optB88-vdW predicts that ThCaRb2Te4 [P2/m, #10] has an energy of formation of -1.43 eV/atom.
HISS+SOC predicts that Ba2AlNbO6 [Fm-3m] (at 6 GPa) has a calculated smallest direct gap of 5.253 eV.
r2SCAN gives TiSi4C5 [P3m1, #156] a calculated smallest direct gap of 1.780 eV.
SevenNet-0 (machine-learned potential) gives RhIn2 [I4/mcm] (remark: without LO-TO splitting) a top optical phonon of 205 cm-1.
r2SCAN gives Tl2Te5 [I4/m] (remark: doubtful) a mean electron mass of 0.26 m_e.
r2SCAN predicts that chalcopyrite BeGeP2 has a lowest optical phonon at the zone centre (negative if imaginary) of 144.8 cm⁻¹, a mean lattice thermal conductivity at 300 K of 66.11 W/(m K), a lattice thermal conductivity across the c axis at 300 K of 65.10 W/(m K), a lattice thermal conductivity along the c axis at 300 K of 68.11 W/(m K) and a mean lattice thermal conductivity at 300 K with a single isotope of each element of 79.93 W/(m K).
PBEsol+SOC predicts that InY5 [P4/mmm, #123] has a calculated band gap of 0.00 eV.
v2-sregTM gives BiScRa2O6 [Fm-3m, #225] (remark: doubtful) a hole mass (harmonic mean over directions) of 1.250 m_e.
HSE12s gives In4NPAs2 [P-42m, #111] a volume of 23.8 Å³/atom.
HLE16 predicts that tetrachloroplumbane [I-42m, #121] (pressure: 3 GPa) has a calculated band gap of 1.94 eV.
GFN1-xTB (tight binding) gives ordered Sn0.2Si0.8 [C2/m, #12] a highest zone-centre vibration of the computed cell of 483.8 cm⁻¹.
GFN1-xTB (tight binding) gives Ge13C [I-4m2, #119] a density of states within about 0.4 eV of the Fermi level of 0.096 states/eV per atom.
PBEsol gives PdSrH6 [R-3m, #166] a lowest optical phonon at the zone centre (negative if imaginary) of 92.45 cm⁻¹, a mean electronic relative permittivity of 5.940, a long-wavelength refractive index (mean over directions) of 2.437 and a birefringence (extraordinary less ordinary index) of 0.081.
r2SCAN gives Ti2Ba3O7 [Fmm2, #42] (-2.25% uniaxial deformation along [010]) (remark: without LO-TO splitting) a top optical phonon of 659 cm-1.
PBEsol gives AlAuNb [P-6m2, #187] a lowest optical phonon at the zone centre (negative if imaginary) of 91.89 cm⁻¹, a resistivity from phonons at 300 K (in the basal plane) of 43.47 μΩ cm, a resistivity from phonons at 300 K (along c) of 71.36 μΩ cm, an electron-phonon coupling constant λ of 0.434 and an electrons' mean free path at 300 K of 3.473 nm.
SevenNet-0 (machine-learned potential) predicts that Zn5Mg2Se2Te5 [R3m, #160] has a lowest optical phonon at the zone centre (negative if imaginary) of 21.18 cm⁻¹.